crystal & space group & system & functional & remark & ⁵⁷Fe Fermi contact coupling [MHz] & ⁵⁷Fe dipolar hyperfine parameter A$_{dip}$ (A∥ = A$_{iso}$ + 2A_dip) [MHz] \\
\hline
wurtzite GaN & P63mc & Be on Ga's site next to Fe on Ga's site, charge -1, spin 5/2, about C1 symmetry, nucleus: Fe with 4 N at 1.95 to 1.99 Å, part of the defect and with the most spin & r2SCAN on HSE06 geometries & transition-metal guests' couplings missed their lab check; the orbital term is left out, and may be large & -10.5 & 0.07 \\